DFT results

With RPBE//rev-vdW-DF2, we obtain for the reaction SiI2N(C(CH3)(NCH3))(CH3)* → SiIN(C(CH3)(NCH3))(CH3)* + I* on Co/Si-terminated CoSi(100) (remark: not checked against measurements; an adsorbate has partly split; close to its periodic image, so may depend on the cell's size) a Δ_rE for separately adsorbed species of -0.67 eV.